Simulation summary

r2SCAN+rVV10 gives Nb4 cluster on Ru(0001) (energetically preferred flat adsorption geometry) a minimum Nb–Nb distance within the cluster of 3.00 Å, a shortest interatomic distance to Ru in the surface of 2.33 Å, a Bader net charge on the supported cluster (positive = electron-deficient) of 2.74 e, a Hirshfeld net spin population N↑ − N↓ of the cluster of 0.0 Bohr magnetons and an adhesion energy relative to the free cluster frozen in its supported geometry (positive = bound) of 20.42 eV. rev-vdW-DF2 predicts that phosphorus adatom on Si-terminated PtSi(011) (axes chosen so that b < a < c) (remark: this method missed its lab check) has a formation energy referenced to gas-phase PH3 and H2 of -0.23 eV. r2SCAN+rVV10//rev-vdW-DF2 predicts that ethylcyclopentadienyl adsorbates on rhodium (111) (in-plane cell area 1.57 nm²) (remark: not checked against measurements; a forced packing, past saturation; the slab's lower magnetic state isn't used) has an E_form per adsorbate (mean, 3.8 nm⁻², reference states CH4(g), H2(g)) of 6.56 eV. RPBE + harmonic transition-state theory on rescaled rev-vdW-DF2 geometries and vibrations predicts that O diffusion into the stepped Ir(211) surface (most weakly bound O adatom at a coverage of 9.6 atoms/nm² (7 per cell), the rest remaining adsorbed, from its most stable surface site to its most stable subsurface site within 2.15 Å of the surface) (remark: not checked against measurements; rough, as the saddle is mainly a motion of other atoms; the saddle leads to a state with another adatom moved) has a rate constant at 200 °C expressed as log₁₀(k/s⁻¹) of -7.9, a rate constant at 300 °C expressed as log₁₀(k/s⁻¹) of -4.3 and a rate constant at 400 °C expressed as log₁₀(k/s⁻¹) of -1.8. transition-state theory on RPBE//r2SCAN+rVV10 predicts that the reaction Si2Cl6 → SiCl3* + SiCl3* (dissociative adsorption; SiCl3 = trichlorosilyl) on bare TiN(100) (1.16 nm² cell) (remark: r2SCAN+rVV10 missed its lab check on barriers) has a base-10 logarithm of the rate constant (s⁻¹) at 100 °C, with the adsorbed state as the initial state of 7.1, a base-10 logarithm of the rate constant (s⁻¹) at 200 °C, with the adsorbed state as the initial state of 8.3, a base-10 logarithm of the rate constant (s⁻¹) at 300 °C, with the adsorbed state as the initial state of 9.1 and a base-10 logarithm of the rate constant (s⁻¹) at 400 °C, with the adsorbed state as the initial state of 9.7. harmonic transition-state theory on rev-vdW-DF2 predicts that HCO(ads) → CH(ads) + O(ads) on Al-terminated Al3Ti(110) (remark: this method missed its lab check on barriers) has a log10 of the forward rate constant in s⁻¹ at 200 °C of 12.0, a log10 of the forward rate constant in s⁻¹ at 300 °C of 12.2, a log10 of the forward rate constant in s⁻¹ at 400 °C of 12.3 and a log10 of the reverse rate constant in s⁻¹ at 300 °C, per site at unit coverages of -5.4. ωB97M-V//ωB97X-D3(BJ) predicts that the gas-phase dissociative ionization e⁻ + Bi(OMe)3 → Bi(OMe)2⁺ + OCH3 + 2 e⁻ (remark: not checked against measurements) has a thermodynamic energy threshold E_thr at 0 K of 9.91 eV. r2SCAN+rVV10 gives Re_W with adjacent adsorbed H in monolayer 2H-WSe2 without substrate (remark: the same atoms are lower as another defect; such values missed their lab check) a (2+/+) level relative to the valence band maximum of -0.30 eV, a (2+/+) level's depth below the conduction band minimum of 2.00 eV, an ε(+2/+1) − E_vac of -5.64 eV, a (+/0) level relative to the valence band maximum of 0.26 eV, a (+/0) level's depth below the conduction band minimum of 1.44 eV and an ε(+1/0) − E_vac of -5.08 eV.